Calculated properties

Ga-doped Si (Fd-3m, 9.2×10²⁰ cm⁻³, 1.85 at.% substitutional Ga), periodically doped with neutral impurities, r2SCAN cell parameters from before doping, excluding SOC | LAK on r2SCAN geometries (remark: not checked against measurements) | shift of the valence band edge on doping (aligned at the host's cores) 0.184 eV | spectral weight kept by the valence band edge 88 % | share of the valence band edge on Ga 8.5 % | shift of the conduction band edge on doping (aligned at the host's cores) 0.070 eV | spectral weight kept by the conduction band edge 99 % | share of the conduction band edge on Ga 1.5 %
GaAs (F-43m) with Be on 1.56% of the Ga sites (3.4×10²⁰ cm⁻³), periodic array of neutral dopants, at the undoped r2SCAN lattice, no spin-orbit coupling | r2SCAN (remark: not checked against measurements) | shift of the valence band edge on doping (aligned at the host's cores) 0.026 eV | spectral weight kept by the valence band edge 99 % | share of the valence band edge on Be 0.3 % | shift of the conduction band edge on doping (aligned at the host's cores) 0.037 eV | spectral weight kept by the conduction band edge 99 % | share of the conduction band edge on Be 0.3 %